DFT results

compound  symmetry  case  method  remark  net spin moment of the cell [μB]  largest spin moment on one atom [μB]
Zn3SSeTe  P3m1, #156  Sb_Se (site 1 of 2), 1 in 6  HSEsol  doubtful  0.000  0.000
CdZn4S4Se  Cm, #8  neutral V_Zn (site 1 of 4), 30-atom cell  GGA-PBE  doubtful  0.221  0.034
wurtzite zinc sulfide  -  Fe_Zn, 12.5% Fe  GGA-PBEsol  -  4  3.427
Hf2TiS3Se3  P3m1  P substituting for S (site 2 of 3), 16.7% P  PBE+D3(BJ)  doubtful  0.101  0.039
Ge5SiN8  I-4, #82  neutral V_N (next to 3 Ge), 28-atom cell  r2SCAN+D3(BJ)-ATM  -  1  0.098
Ga2AlN3  P63mc  neutral N vacancy (next to 3 Al and 1 Ga), 48-atom cell  GGA-PBE  doubtful  0.438  0.013
GaAl3O6  R3, #146  neutral V_Al (site 3 of 3), 40-atom cell  PBE+D4  -  3  0.351
SnSi5C6  P3m1  neutral Si vacancy (site 5 of 5), 36-atom cell  GGA-PBEsol  doubtful: the moment doesn't fit the electron count, so bands are partly filled on this k-mesh  1.083  0.243